Computed values

rock-salt MgO with 1 Sc on Mg sites and 1 N on O sites in a 16-formula-unit supercell (lowest-energy configuration found, zero stress, space group I4mm, pseudocubic axes with a ≤ b ≤ c) was studied in PBEsol (remark: not checked against measurements; includes local shifts around the defects), where its avg. Mg polar shift ∥ a equals 0.000 angstrom, its average polar displacement of Mg along b equals 0.000 angstrom, its site-averaged Mg polar displacement δc equals 0.004 angstrom and its ionic contribution to the polarization based on formal charges equals 2.2 μC cm⁻².